* Zn4GeSiO8 (space group I-4), sheared by +2.4% between the [001] and [100] axes: LDA mean electron mass 0.30 m_e
* SnO2, sheet: HSE06@PBE calculated smallest direct gap 4.948 eV
* ZrO2 (space group P42/nmc), -3% uniaxial strain along [001]: rigid-ion Morse (force field) (remark: doubtful: this method may have relaxed the cell to another structure than the given one) energy relative to the unstrained cell 20.57 meV/atom, uniaxial stress, positive in tension -20.20 GPa
* Li6MgCl8 (space group Fm-3m): PET-OMAD-S (machine-learned potential) longitudinal speed of sound in a polycrystal 4.951 km/s, transverse speed of sound in a polycrystal 2.899 km/s, elastic Debye temperature 368.2 K